Computed values

surface-fluorinated α-Al2O3(0001), 10.2 F nm⁻², reaction Al* + F* + SiI4(g) → AlI* + SiFI3(g) at a top Al atom (originally bonded to 3 F and 3 O), in a rebuilt form of the surface, 1.37 nm² cell / ωB97M-V//r2SCAN+rVV10 (remark: not checked against measurements; the surface has many rebuilt forms, and lower ones may exist) / reaction energy of the ligand's uptake -0.60 eV